DFT results

Formula; Case; Functional; Remark; log10 kf(200 °C) in s⁻¹; log10 kf(300 °C) in s⁻¹; log10 kf(400 °C) in s⁻¹
reaction RuCp2* → Ru(cyclo[CCHCHCHCH])(Cp)* + H* on Ru(0001) precovered with 1.9 (Cp) per nm²; lateral cell area: 1.59 nm²; harmonic transition-state theory on optB88-vdW//rev-vdW-DF2; "the same calculation in rev-vdW-DF2 missed its lab check on clean surfaces' barriers; may be too fast, as any rise to the separated fragments isn't counted"; 12.7; 12.7; 12.7